Calculated properties

We ran HSE06 on the (11-20) surface of SrNiH6 [R-3m] (7.0 Å film) and found that its calculated smallest direct gap is 2.912 eV.
When Bi₃S₄ [R-3m, No. 166] is calculated with r2SCAN+D3(BJ), the calculated Eg is 0.0 eV.